Task: estimate the HSE06 on r2SCAN geometries result for an O atom (bonded to 3 Ga; 2.83 Å from the defect) at an O vacancy holding one H (charge -1; as H on metal; the missing O was bonded to 3 Ga; nearest metals Ga at 1.6 Å, Ga at 1.7 Å, Ga at 2.2 Å, Ga at 3.2 Å and Ga at 3.3 Å) in Ga-Zn-O in the amorphous phase (Ga:Zn at. ratio 5:1) (remark: such values missed their lab check; a learned potential made the glass; metals trap two of the electrons).
Answer: quadrupole coupling C_Q of ¹⁷O 6.32 MHz

Task: estimate the HSE06 on r2SCAN geometries result for an O atom (bonded to 2 Ga and 1 Zn; to 1 In and 2 Ga without the defect; 3.99 Å from the defect) at an O vacancy (charge 0; the missing O was bonded to 1 In and 2 Ga; nearest metals In at 1.2 Å, Ga at 1.6 Å, Ga at 3.2 Å, Ga at 3.3 Å and Ga at 3.4 Å) in amorphous oxide with a metal composition of In:Ga:Zn = 1:4:1 (remark: such values missed their lab check; a learned potential made the glass; includes a lasting rearrangement of the glass).
Answer: quadrupole coupling C_Q of ¹⁷O -3.82 MHz

Task: estimate the r2SCAN meta-GGA result for an O atom (bonded to 3 Ga; 2.97 Å from the defect) at an O vacancy (charge +2; the missing O was bonded to 3 Ga; nearest metals Ga at 2.1 Å, Ga at 2.1 Å, Ga at 2.6 Å, Ga at 2.8 Å and Zn at 2.9 Å) in amorphous Ga-Zn oxide (Ga:Zn = 2:1) (remark: such values missed their lab check; a learned potential made the glass).
Answer: quadrupole coupling C_Q of ¹⁷O 5.83 MHz and field-gradient asymmetry η 0.25

Task: estimate the HSE06 on r2SCAN geometries result for an O atom (bonded to 3 In; 3.76 Å from the defect) at an O vacancy holding one H (charge -1; as H on metal; the missing O was bonded to 2 In, 1 Ga and 1 Zn; nearest metals Zn at 2.0 Å, In at 2.2 Å, In at 2.3 Å, Ga at 2.5 Å and Ga at 3.3 Å) in amorphous oxide with a metal composition of In:Ga:Zn = 4:1:1 (remark: such values missed their lab check; a learned potential made the glass; it may ionize in a larger cell; metals trap two of the electrons, and in HSE06 such forms are almost never as stable as charge +1).
Answer: quadrupole coupling C_Q of ¹⁷O 5.46 MHz

Q: What does r2SCAN meta-GGA give for an O atom (bonded to 2 Ga and 1 Zn; 3.31 Å from the defect) at an O vacancy holding one H (charge +1; as H on metal; the missing O was bonded to 2 Ga and 1 Zn; nearest metals Ga at 1.5 Å, Ga at 2.1 Å, Zn at 2.3 Å, Ga at 3.3 Å and Ga at 3.4 Å) in Ga-Zn-O in the amorphous phase (Ga:Zn at. ratio 1:1) (remark: such values missed their lab check; a learned potential made the glass)?
A: The quadrupole coupling C_Q of ¹⁷O is 5.01 MHz and the field-gradient asymmetry η is 0.29.

Task: estimate the LAK on r2SCAN geometries result for an O atom (bonded to 3 Ga; 3.16 Å from the defect) at an O vacancy (charge 0; the missing O was bonded to 1 In and 2 Ga; nearest metals Ga at 1.4 Å, In at 2.0 Å, Ga at 2.7 Å, Ga at 2.9 Å and Ga at 3.3 Å) in In-Ga-O in the amorphous phase (In:Ga at. ratio 1:5) (remark: such values missed their lab check; a learned potential made the glass).
Answer: quadrupole coupling C_Q of ¹⁷O 3.76 MHz

Q: What does HSE06 on r2SCAN geometries give for an O atom (bonded to 2 In and 2 Ga; 2.95 Å from the defect) at interstitial H (charge -1; as a hydroxyl; nearest metals Ga at 2.3 Å, Ga at 2.4 Å, In at 2.8 Å, In at 3.0 Å and In at 3.1 Å) in In-Ga-O in the amorphous phase (In:Ga at. ratio 3:1) (remark: such values missed their lab check; a learned potential made the glass; it may ionize in a larger cell; metals trap two of the electrons, and in HSE06 such forms are almost never as stable as charge +1; the sign means little, as η is near 1)?
A: The quadrupole coupling C_Q of ¹⁷O is 2.08 MHz.

Q: What does LAK on r2SCAN geometries give for an O atom (bonded to 3 In; 2.67 Å from the defect) at interstitial H (charge -1; as H on metal; nearest metals In at 1.8 Å, In at 1.9 Å, Zn at 2.9 Å, In at 3.0 Å and In at 3.2 Å) in In-Zn-O in the amorphous phase (In:Zn at. ratio 2:1) (remark: such values missed their lab check; a learned potential made the glass; usually not the lowest form at this charge)?
A: The quadrupole coupling C_Q of ¹⁷O is 4.18 MHz.

Q: What does r2SCAN with semicore states give for an O atom (bonded to 2 In and 1 Ga at 1.85 to 2.13 Å) (the lower in coupling of 2 such) in In-Ga-O in the amorphous phase (In:Ga at. ratio 1:1) (pristine, quenched model 8) (remark: such values missed their lab check; a learned potential made the glass)?
A: The quadrupole coupling C_Q of ¹⁷O is 4.79 MHz.

Task: estimate the r2SCAN meta-GGA result for an O atom (bonded to 2 In and 2 Zn; 3.37 Å from the defect) at an O vacancy (charge 0; the missing O was bonded to 3 In; nearest metals In at 1.9 Å, In at 1.9 Å, In at 2.3 Å, Zn at 3.5 Å and Zn at 3.5 Å) in amorphous oxide with a metal composition of In:Ga:Zn = 3:1:2 (remark: such values missed their lab check; a learned potential made the glass).
Answer: quadrupole coupling C_Q of ¹⁷O -2.04 MHz and field-gradient asymmetry η 0.47

Q: What does r2SCAN meta-GGA give for an O atom (bonded to 1 Ga and 2 Zn; 3.90 Å from the defect) at interstitial H (charge +1; as a hydroxyl; nearest metals Ga at 2.4 Å, Ga at 2.5 Å, Zn at 2.8 Å, In at 3.4 Å and Zn at 3.5 Å) in amorphous oxide with a metal composition of In:Ga:Zn = 1:3:6 (remark: such values missed their lab check; a learned potential made the glass)?
A: The quadrupole coupling C_Q of ¹⁷O is 5.29 MHz and the field-gradient asymmetry η is 0.27.

Q: What does r2SCAN meta-GGA give for an O atom (bonded to 4 Zn; 3.14 Å from the defect) at interstitial H (charge -1; as a hydroxyl; nearest metals In at 2.7 Å, Zn at 2.7 Å, Ga at 2.8 Å, Zn at 2.8 Å and Zn at 3.3 Å) in amorphous In-Ga-Zn oxide (In:Ga:Zn = 5:1:6) (remark: such values missed their lab check; a learned potential made the glass; it may ionize in a larger cell; metals trap two of the electrons, and in HSE06 such forms are almost never as stable as charge +1)?
A: The quadrupole coupling C_Q of ¹⁷O is 3.14 MHz and the field-gradient asymmetry η is 0.82.

Q: What does r2SCAN with semicore states give for an O atom (bonded to 1 In and 2 Ga at 1.86 to 2.08 Å) in amorphous oxide with a metal composition of In:Ga:Zn = 2:3:1 (pristine, quenched model 6) (remark: such values missed their lab check; a learned potential made the glass)?
A: The quadrupole coupling C_Q of ¹⁷O is 5.43 MHz.

Task: estimate the LAK on r2SCAN geometries result for an O atom (bonded to 2 In and 1 Ga; 2.84 Å from the defect) at an O vacancy holding two H (charge 0; as two H on metals; the missing O was bonded to 2 In and 1 Ga; nearest metals Ga at 2.0 Å, In at 2.0 Å, In at 2.2 Å, Ga at 3.2 Å and Ga at 3.4 Å) in amorphous oxide with a metal composition of In:Ga:Zn = 3:2:1 (remark: such values missed their lab check; a learned potential made the glass).
Answer: quadrupole coupling C_Q of ¹⁷O 4.38 MHz

Q: What does LAK on r2SCAN geometries give for an O atom (bonded to 2 In and 2 Zn at 1.98 to 2.40 Å) in In-Zn-O in the amorphous phase (In:Zn at. ratio 5:1) (pristine, quenched model 7) (remark: such values missed their lab check; a learned potential made the glass; the sign means little, as η is near 1)?
A: The quadrupole coupling C_Q of ¹⁷O is 2.12 MHz.

Task: estimate the HSE06 on r2SCAN geometries result for an O atom (bonded to 1 Ga and 2 Zn; 3.15 Å from the defect) at an O vacancy with one H 2.8 Å away (charge -1; as H on metal; the missing O was bonded to 2 Ga and 2 Zn; the metals nearest to the vacant site are Ga at 1.5 Å, Ga at 1.6 Å, Zn at 2.5 Å, Zn at 2.8 Å and Ga at 3.6 Å) in a-InGaZnO4 at a low density of 5.24 g/cm³ (remark: such values missed their lab check; a learned potential made the glass; metals trap two of the electrons, and in HSE06 such forms are almost never as stable as charge +1).
Answer: quadrupole coupling C_Q of ¹⁷O -4.10 MHz

Q: What does r2SCAN meta-GGA give for an O atom (bonded to 2 In and 2 Zn; 3.94 Å from the defect) (the lower in coupling of 2 such) at an O vacancy holding two H (charge +2; as one H on metal and a hydroxyl; the missing O was bonded to 2 In and 2 Zn; nearest metals In at 2.1 Å, Zn at 2.1 Å, Zn at 2.4 Å, In at 2.8 Å and Zn at 3.0 Å) in In-Zn-O in the amorphous phase (In:Zn at. ratio 1:2) (remark: such values missed their lab check; a learned potential made the glass)?
A: The quadrupole coupling C_Q of ¹⁷O is -2.33 MHz and the field-gradient asymmetry η is 0.72.

Q: What does r2SCAN meta-GGA give for an O atom (bonded to 2 In and 1 Ga; 3.05 Å from the defect) at an O vacancy holding two H (charge +2; as one H on metal and a hydroxyl; the missing O was bonded to 2 In and 2 Ga; nearest metals Ga at 1.9 Å, In at 2.2 Å, In at 2.3 Å, Ga at 3.3 Å and Ga at 3.5 Å) in amorphous In-Ga oxide (In:Ga = 2:1) (remark: such values missed their lab check; a learned potential made the glass)?
A: The quadrupole coupling C_Q of ¹⁷O is -4.30 MHz and the field-gradient asymmetry η is 0.65.

Task: estimate the LAK on r2SCAN geometries result for an O atom (bonded to 4 In at 2.07 to 2.30 Å) (the higher in coupling of 2 such) in amorphous In2O3 (pristine, quenched model 5) (remark: such values missed their lab check; a learned potential made the glass).
Answer: quadrupole coupling C_Q of ¹⁷O 2.33 MHz

Q: What does HSE06 on r2SCAN geometries give for an O atom (bonded to 2 In and 2 Ga; 2.37 Å from the defect) at an O vacancy with two H 2.2 and 4.7 Å away (charge +2; as one H on metal and a hydroxyl; the missing O was bonded to 2 In, 1 Ga and 1 Zn; the metals nearest to the vacant site are Zn at 2.0 Å, Ga at 2.1 Å, In at 2.5 Å, In at 2.9 Å and Ga at 3.2 Å) in amorphous oxide with a metal composition of In:Ga:Zn = 1:2:1 (remark: such values missed their lab check; a learned potential made the glass)?
A: The quadrupole coupling C_Q of ¹⁷O is -3.60 MHz.

Task: estimate the r2SCAN meta-GGA result for an O atom (bonded to 3 In and 1 Ga; 2.56 Å from the defect) at interstitial H (charge -1; as a hydroxyl; nearest metals In at 2.6 Å, Zn at 2.8 Å, In at 2.8 Å, In at 2.9 Å and In at 3.0 Å) in amorphous In-Ga-Zn oxide (In:Ga:Zn = 3:1:1) (remark: such values missed their lab check; a learned potential made the glass; it may ionize in a larger cell; metals trap two of the electrons, and in HSE06 such forms are almost never as stable as charge +1; includes a lasting rearrangement of the glass; the sign means little, as η is near 1).
Answer: quadrupole coupling C_Q of ¹⁷O -1.43 MHz and field-gradient asymmetry η 0.90

Task: estimate the r2SCAN meta-GGA result for an O atom (bonded to 4 In and 1 Zn; to 3 In without the defect; 3.55 Å from the defect) at an O vacancy holding one H (charge -1; as H on metal; the missing O was bonded to 2 In and 1 Ga; nearest metals In at 1.6 Å, In at 2.1 Å, Ga at 2.4 Å, Zn at 3.6 Å and In at 3.9 Å) in amorphous In-Ga-Zn oxide (In:Ga:Zn = 10:1:1) (remark: such values missed their lab check; a learned potential made the glass; it may ionize in a larger cell; metals trap two of the electrons, and in HSE06 such forms are almost never as stable as charge +1).
Answer: quadrupole coupling C_Q of ¹⁷O 3.95 MHz and field-gradient asymmetry η 0.30

Task: estimate the LAK on r2SCAN geometries result for an O atom (bonded to 4 Zn; 3.84 Å from the defect) at an O vacancy holding one H (charge +1; as H on metal; the missing O was bonded to 2 In and 2 Zn; nearest metals Zn at 2.0 Å, In at 2.2 Å, Zn at 2.3 Å, In at 2.4 Å and In at 2.8 Å) in amorphous In-Zn oxide (In:Zn = 1:5) (remark: such values missed their lab check; a learned potential made the glass).
Answer: quadrupole coupling C_Q of ¹⁷O 1.99 MHz

Task: estimate the LAK on r2SCAN geometries result for an O atom (bonded to 1 Ga and 3 Zn; 3.41 Å from the defect) at interstitial H (charge +1; as a hydroxyl; nearest metals Zn at 2.3 Å, Zn at 2.4 Å, Ga at 2.5 Å, Zn at 2.8 Å and Zn at 3.0 Å) in amorphous Ga-Zn oxide (Ga:Zn = 1:2) (remark: such values missed their lab check; a learned potential made the glass).
Answer: quadrupole coupling C_Q of ¹⁷O -3.57 MHz

Q: What does r2SCAN with semicore states give for an O atom (bonded to 1 In and 3 Zn at 1.93 to 2.23 Å) in amorphous In-Ga-Zn oxide (In:Ga:Zn = 2:1:3) (defect-free, quenched sample 6) (remark: such values missed their lab check; a learned potential made the glass)?
A: The quadrupole coupling C_Q of ¹⁷O is -2.81 MHz.

Q: What does r2SCAN meta-GGA give for an O atom (bonded to 2 In, 1 Ga and 1 Zn; 3.37 Å from the defect) at an O vacancy (charge +2; the missing O was bonded to 3 In and 1 Zn; nearest metals Zn at 2.0 Å, In at 2.2 Å, In at 2.6 Å, Zn at 2.8 Å and In at 3.2 Å) in amorphous In-Ga-Zn oxide (In:Ga:Zn = 2:1:2) (remark: such values missed their lab check; a learned potential made the glass; the sign means little, as η is near 1)?
A: The quadrupole coupling C_Q of ¹⁷O is -3.47 MHz and the field-gradient asymmetry η is 0.96.

Q: What does r2SCAN meta-GGA give for an O atom (bonded to 3 Ga; 2.84 Å from the defect) at an O vacancy (charge 0; the missing O was bonded to 3 Ga; nearest metals Ga at 1.4 Å, Ga at 1.5 Å, Ga at 2.3 Å, Ga at 3.3 Å and Ga at 3.3 Å) in amorphous Ga2O3 (remark: such values missed their lab check; a learned potential made the glass)?
A: The quadrupole coupling C_Q of ¹⁷O is 5.38 MHz and the field-gradient asymmetry η is 0.40.

Q: What does r2SCAN meta-GGA give for an O atom (bonded to 4 In; 3.98 Å from the defect) at an O vacancy holding two H (charge +2; as one H on metal and a hydroxyl; the missing O was bonded to 2 In and 2 Zn; nearest metals Zn at 1.9 Å, In at 2.1 Å, Zn at 2.6 Å, In at 3.0 Å and In at 3.6 Å) in amorphous In-Zn oxide (In:Zn = 1:1) (remark: such values missed their lab check; a learned potential made the glass; the sign means little, as η is near 1)?
A: The quadrupole coupling C_Q of ¹⁷O is -1.39 MHz and the field-gradient asymmetry η is 0.94.

Task: estimate the LAK on r2SCAN geometries result for an O atom (bonded to 1 In and 3 Zn; to 1 In and 4 Zn without the defect; 3.40 Å from the defect) at an O vacancy with one H 3.7 Å away (charge -1; as H on metal; the missing O was bonded to 4 Zn; the metals nearest to the vacant site are Zn at 1.3 Å, Zn at 1.7 Å, Zn at 1.7 Å, Zn at 2.8 Å and In at 3.3 Å) in In-Zn-O in the amorphous phase (In:Zn at. ratio 1:3) (remark: such values missed their lab check; a learned potential made the glass; it may ionize in a larger cell; metals trap two of the electrons, and in HSE06 such forms are almost never as stable as charge +1; includes a lasting rearrangement of the glass).
Answer: quadrupole coupling C_Q of ¹⁷O 4.95 MHz